First-principles data

At the PBEsol level, RuNi7 (#225) shows a density of states N(E) averaged over approximately EF ± 0.2 eV of 1.731 states/eV per atom, an electron spin polarization in an energy window around EF of -46.59 %, a shear modulus (VRH average) of 108.0 GPa, a Hill-averaged Young's modulus of 281.6 GPa, a C11 of 327.6 GPa and a C12 of 194.0 GPa. At the LDA level, TaSnSe2 (#187) (uniaxial [1-100] strain of -0.75%) shows a density of states N(E) averaged over approximately EF ± 0.2 eV of 0.421 states/eV per atom and a ⟨vF⟩ of 5.069 10⁵ m/s.